Crystal  Space group  Case  Method  Remark  Result
β-gallium oxide  -  substitutional C impurity at the O site, charge +4, on the O site with 3 Ga at 1.84 to 1.94 Å, atom: O with 1 C at 1.28 Å and 1 Ga at 2.17 Å, 1.3 Å from the defect  r2SCAN  -  Bader charge of O (ground state) -1.28 e; change in the Bader charge of O (from the perfect crystal) 0.03 e
m-hafnium oxide  -  substitutional P impurity at the Hf site, charge +1, atom: O with 1 P at 1.56 Å and 2 Hf at 2.26 to 2.27 Å, 1.6 Å from the defect  r2SCAN  -  Bader charge of O (ground state) -1.49 e; change in the Bader charge of O (from the perfect crystal) -0.20 e
a-InGaZnO<sub>4</sub> (6.9 OH/nm²)  -  surface O atom (bonded to H and Ga; donating an H bond to O; level with the surface's top heavy atom)  r2SCAN on r2SCAN+rVV10 geometries  one small patch, and a learned potential made the glass; the surface is metastable, as it has a lower form  Bader charge of O (ground state) -1.29 e; Bader charge of O (with the core hole, counting its charge) -0.77 e
clean α-Al<sub>2</sub>O<sub>3</sub>(0001) surface  -  surface O atom (bonded to 3 Al, and to Zr of the adsorbate; 0.1 Å below the adsorbate-free surface's top heavy atom; one of 2 alike) beside intact adsorbed ZrCp(NMe2)3, coverage 0.73 per nm²  r2SCAN on r2SCAN+rVV10 geometries  partly dissociated, with a bond stretched by over 18%; at best metastable, as a reacted form is lower  Bader charge of O (ground state) -1.65 e; Bader charge of O (with the core hole, counting its charge) -0.95 e; range of the initial-state O 1s shifts over the like atoms (highest less lowest) 0.38 eV
clean NiSi(010) surface (indexed in Pnma with b as the shortest axis)  -  O atom (bonded to C, and to Si of the surface; O-C 1.30 Å, O-surface Si 1.81 Å) of intact adsorbed W(CO)6, coverage 0.89 per nm²  r2SCAN on r2SCAN+rVV10 geometries  the thin slab distorts; the surface is metastable, as it has a lower form; a bond of the surface opens  Bader charge of O (ground state) -1.34 e; Bader charge of O (with the core hole, counting its charge) -0.85 e; adsorbate's gain of Bader electrons with the core hole (which overstates the charge transfer) 0.75
rhodium aluminide  Pm-3m  O diffusing interstitially, at the highest saddle for diffusion in three dimensions, O next to 3 Al and 2 Rh  r2SCAN  -  Bader charge of O -1.55 e; Bader volume of O 9.6 Å³
hydroxylated monoclinic ZrO2(-111), with 4.5 bridging OH per nm²  -  surface O atom (bonded to 3 Zr; 1.2 Å below the surface's top heavy atom; one of 9 alike)  r2SCAN on r2SCAN+rVV10 geometries  -  Bader charge of O (ground state) -1.34 e; Bader charge of O (with the core hole, counting its charge) -0.82 e; range of the initial-state O 1s shifts over the like atoms (highest less lowest) 0.35 eV
rutile tin dioxide  -  substitutional Nb impurity at the Sn site, charge +1, atom: O with 1 Nb at 1.99 Å and 2 Sn at 2.11 to 2.12 Å, 2.0 Å from the defect  r2SCAN  -  Bader charge of O (ground state) -1.25 e; change in the Bader charge of O (from the perfect crystal) 0.04 e
α-cristobalite SiO<sub>2</sub> (101) with a trimethylsiloxy grafting density of 2.4 nm⁻² and a surface OH density of 2.4 nm⁻²  -  O atom (in C2HF3O2; bonded to H and C) of reacted CF3COOH (turned into C3H4F3O2 (with CH3 from the slab, on Si)), coverage 0.61 per nm²  r2SCAN on r2SCAN+rVV10 geometries  one of several forms of this termination; other products may be lower  Bader charge of O (ground state) -1.21 e; Bader charge of O (with the core hole, counting its charge) -0.71 e; adsorbate's gain of Bader electrons with the core hole (which overstates the charge transfer) 0.25
rhombohedral lanthanum aluminate  R-3c  substitutional N impurity at the O site, charge +3  r2SCAN  -  Bader charge of O (one atom 3.4 Å from the defect's centre) -1.58 e; Bader charge of O (one atom 4.4 Å from the defect's centre) -1.57 e
amorphous HfO2 between Ru(0001) electrodes  -  O atom (bonded to 3 Hf at 2.15 to 2.20 Å and 1 Ru at 2.17 Å; 2.2 Å into the amorphous HfO2 from the electrode's outer plane) in a stack  r2SCAN  one small model of the interface; the stack has a lower, rebuilt form  Bader charge of O (ground state) -1.32 e; gain of electrons on the atom with a core hole (in the bands within about 1 eV of the Fermi level) -0.02
HZO  Pc  substitutional Sb impurity at the Hf site, polar orthorhombic phase, Hf and Zr in alternate (001) planes, charge -1, atom: O with 2 Zr at 2.09 to 2.20 Å, 1 Hf at 2.10 Å and 1 Sb at 2.56 Å, 2.6 Å from the defect  r2SCAN  -  Bader charge of O (ground state) -1.33 e; change in the Bader charge of O (from the perfect crystal) 0.01 e
Ru(0001) with a quarter monolayer of atomic oxygen adsorbed at hcp hollows in a (2×2) arrangement  -  surface O atom (bonded to 3 Ru, and to Ti of the adsorbate; 0.3 Å above the adsorbate-free surface's top heavy atom; one of 2 alike) beside the adsorbed product of the step Ti(NMe2)4 → Ti(NMe2)3* + NMe2*, coverage 0.99 per nm²  r2SCAN on r2SCAN+rVV10 geometries  the product may have lower forms  Bader charge of O (ground state) -1.05 e; Bader charge of O (with the core hole, counting its charge) -0.74 e; range of the initial-state O 1s shifts over the like atoms (highest less lowest) 0.11 eV
Si2N2O  Cmc21  O on N's site next to a vacancy of N, charge -2  r2SCAN  the vacancy's electrons may be shared out unevenly  Bader charge of O (one atom 3.1 Å from the defect's centre) -1.64 e; Bader charge of N (one atom 3.5 Å from the defect's centre) -2.32 e; Bader charge of Si (one atom 3.5 Å from the defect's centre) 1.89 e; Bader charge of O (one atom 3.6 Å from the defect's centre) -1.64 e
wurtzite beryllium oxide  P6<sub>3</sub>mc  O-site vacancy complexed with an O-site vacancy, charge +2, atom: O with 5 Be at 1.65 to 2.06 Å, 2.6 Å from the defect  r2SCAN  the vacancy's electrons may be shared out unevenly  Bader charge of O (ground state) -1.76 e; change in the Bader charge of O (from the perfect crystal) -0.04 e
bixbyite In2O3  Ia-3  vacancy of O, charge 0  r2SCAN  this charge is never the stable one in HSE06; the vacancy's electrons may be shared out unevenly  Bader charge of O (mean over 4 atoms 3.3 Å from the defect's centre) -1.28 e; Bader charge of O (mean over 2 atoms 3.6 Å from the defect's centre) -1.28 e; Bader charge of O (one atom 3.8 Å from the defect's centre) -1.29 e